Q: What does HSE give for near-interfacial O_i defect in an a-HfO2/a-InGaZn4O7 stack (z = 0.5 Å into a-InGaZn4O7 (z = 0 at interface 1), nearest bonded atoms 2 O at q = +2, 2 Hf and 1 Zn at q = -2) (remark: one site in one model; a metastable level; includes a wider rearrangement of the stack; the defect moves or rebonds away from this site; this method missed its lab check)?
A: The transition level above valence band of amorphous InGaZn4O7 (-1/-2) is 1.71 eV, the transition level below conduction band of amorphous InGaZn4O7 (-1/-2) is 0.77 eV, the transition level above valence band of amorphous HfO2 (-1/-2) is 1.45 eV and the transition level below conduction band of amorphous HfO2 (-1/-2) is 4.11 eV.